{"formula": "fluorinated monoclinic HfO2(-111) surface with 18.3 F atoms per nm²", "case": "recoil ejection of F from the surface, kick 50° from the outward normal at a random open azimuth to the F atom, which has 1 F-Hf bond to the surface and is outermost, 1.31 nm² cell at 0 K", "xc": "r²SCAN", "initial length of the F–Hf bond to the surface [Å]": 1.88, "Bader charge on the kicked F atom before the kick [e]": -0.64, "pre-recoil average Bader net charge of the hafnium atoms bonded to it [e]": 2.73}